Formula & Symmetry & System & Method & Result \\
\hline
zinc metagermanate & Amm2, No. 38 & - & HSE06 & high-frequency dielectric constant ε$_{∞}$ 2.91; refractive index 1.71; linear birefringence 0.143; R (below E$_{g}$) 0.068; high-frequency polarizability α$_{∞}$ 6.59 Å³ per formula unit \\
ZnBeSi$_{2}$N$_{4}$ & I$\bar{4}$, No. 82 & electron carriers & HSE06 + SOC & maximum PF/τ at 300 K with a Seebeck coefficient of at least 100 μV/K in magnitude 2.9 ×10¹⁰ W/(m K² s); maximum PF/τ at 600 K with a Seebeck coefficient of at least 100 μV/K in magnitude 8.1 ×10¹⁰ W/(m K² s); maximum PF/τ at 900 K with a Seebeck coefficient of at least 100 μV/K in magnitude 20 ×10¹⁰ W/(m K² s) \\